Computed values

monoclinic Ba2TiO4, Na_Ba (6-fold site), 1-in-8 replacement by PBEsol => net spin moment of the cell 1 μB, largest spin moment on one atom 0.429 μB